DFT results

DFT-r2SCAN predicts that the (100) surface of ScZr2Zn5 [I4/mmm] (11.1 Å film) has a work function of 4.01 eV.

DFT-HSE06 gives intermetallic NiAuSn$_2$(100) [No. 59] (3.8 Å film) a work function of 4.53 eV.

DFT-PBEsol predicts that the (101) surface of Sc4TiIr5 [P4/mmm] (12.2 Å film) has a work function of 3.67 eV.

r2SCAN+D3(BJ) gives the (10-10) surface of CdCN2 [R-3m] (5.1 Å film) a work function of 4.80 eV.

HISS gives a nanosheet of cobalt platinum selenide CoPt$_3$Se$_8$ [No. 166] (2 layers) a work function of 6.21 eV.

HISS+SOC gives the (110) facet of tantalum niobium silicide TaNbSi [No. 69] (8.8 Å film) a work function of 3.96 eV.

DFT-HSE06 predicts that the (010) facet of lanthanum nickel oxide LaNiO$_3$ [No. 15] (10.9 Å film) (remark: doubtful) has a work function of 6.15 eV.

DFT-PBEsol predicts that the (100) facet of barium calcium silicide BaCaSi [No. 62] (8.4 Å film) has a work function of 3.51 eV.